First-principles data

Task: estimate the r2SCAN meta-GGA result for C8N4H24BrCl (space group P21).
Answer: shear modulus (VRH average) 5.66 GPa, Hill Young's modulus E_H 14.60 GPa, mixing energy relative to C4N2H12Br and C4N2H12Cl in the P21/c structure 0.333 meV per atom, Hill-averaged Poisson ratio 0.291, polycrystalline longitudinal sound velocity 3.657 km s⁻¹ and polycrystalline transverse sound velocity 1.987 km s⁻¹